Computed values

We ran r²SCAN+rVV10 on ordered MoSe$_{0.75}$S$_{1.25}$ (Cm) (-3.6% biaxial strain in the (100) plane) (remark: doubtful) and found that its conduction-band effective mass is 0.48 m₀.